{"formula": "triclinic PtSi3P2", "sg": "P1", "case": "holes", "xc": "HSE06+SOC", "peak thermoelectric power factor per relaxation time at 300 K for a thermopower magnitude of 100 μV/K or more [×10¹⁰ W/(m K² s)]": 9.8}
{"formula": "tetragonal NbTaCu6S8", "sg": "P-4m2", "xc": "DFT-r2SCAN", "Cu c-axis RMS displacement at 298 K [angstrom]": 0.121, "root-mean-square displacement of copper perpendicular to the c axis at 298 K [angstrom]": 0.121, "Ta c-axis RMS displacement at 298 K [angstrom]": 0.076, "root-mean-square displacement of tantalum perpendicular to the c axis at 298 K [angstrom]": 0.077, "Nb c-axis RMS displacement at 298 K [angstrom]": 0.077, "root-mean-square displacement of niobium perpendicular to the c axis at 298 K [angstrom]": 0.077}